Calculated properties

At the mBEEF level, a free-standing 2D crystal of vanadium pentoxide (V<sub>2</sub>O<sub>5</sub>) (C2/m) (1L) (remark: doubtful: it includes the strain energy of another functional's geometry) shows a formation energy of -2.42 eV per atom.

According to r²SCAN+D3(BJ), a Va<sub>Pt</sub> (q = 0) center (site 2 of 4) in VPt<sub>4</sub>SSe<sub>9</sub> (P3m1) (supercell size: 45 atoms, reference: pure elements) has a formation energy of 3.61 eV.

According to r²SCANh, a Na<sub>Ir</sub> (q = 0) center in NaBaIrH<sub>6</sub> (F-43m) (72-atom simulation cell) has a computed widest gap near the Fermi level of 2.962 eV, a computed gap between filled and empty levels of 0.696 eV, a net spin moment of the cell of 2 μB and a largest spin moment on one atom of 0.141 μB.

At the B1WC level, Rb2SnAs2 (Ibam) shows a computed widest gap near the Fermi level of 1.666 eV and a computed gap between filled and empty levels of 1.666 eV.

According to r²SCAN, WRuB<sub>4</sub> (11-20) (P-6m2) (7.3 Å thin film) has a work function of 4.76 eV.

According to HSE06, RbSnCl<sub>2</sub>I (110) (P-1) (4.6 Å thin film) has a surface energy of 0.05 J/m².

According to r²SCAN, CuCo<sub>2</sub>As<sub>2</sub>O<sub>8</sub> (001) (P-1) (12.4 Å thin film) has an ionization potential of 6.51 eV.

At the MACE-MPA-0 (machine-learned potential) level, MnNi<sub>2</sub>Al<sub>3</sub> (P4/mmm) shows a formation energy of -0.53 eV per atom.

At the GAM level, the (101) facet of silver tetraiodomercurate (Ag<sub>2</sub>HgI<sub>4</sub>) (I-42m) (22.6 Å thin film) (remark: doubtful: it includes the strain energy of another functional's geometry) shows a surface energy of 0.09 J/m².

According to r²SCAN+SOC, a neutral Pt vacancy (4-fold site) in LaPt2AlSi (P4/nmm) (40-atom cell) has a density of states within about 0.4 eV of the Fermi level of 0.589 states/eV per atom.

According to HSE06, the (010) surface of In3AsS3 (Cm) (4.0 Å film) (remark: doubtful) has an ionization potential of 6.31 eV.

According to MACE-MPA-0 (machine-learned potential), YbPb (110) (P4/mmm) (5.0 Å thin film) has a surface energy of 0.54 J/m².